{"compound": "cuprite Cu2O", "system": "H in an interstitial position paired with H in an interstitial position, charge state 0", "method": "r2SCAN", "remark": "such values missed their lab check, which had only other elements", "initial-state Cu 2p core-level binding energy shift relative to the pristine crystal for an atom 3.4 Å from the defect center [eV]": -0.02, "initial-state Cu 2p core-level binding energy shift relative to the pristine crystal for an atom 3.5 Å from the defect center [eV]": -0.03, "initial-state EB(defective) − EB(pristine) for Cu 2p, averaged over 2 atoms 3.6 Å from the defect center [eV]": -0.03, "initial-state Cu 2p core-level binding energy shift relative to the pristine crystal for an atom 3.8 Å from the defect center [eV]": -0.22, "initial-state Cu 2p core-level binding energy shift relative to the pristine crystal for an atom 4.1 Å from the defect center [eV]": -0.21, "initial-state Cu 2p core-level binding energy shift relative to the pristine crystal for an atom 5.4 Å from the defect center [eV]": 0.14}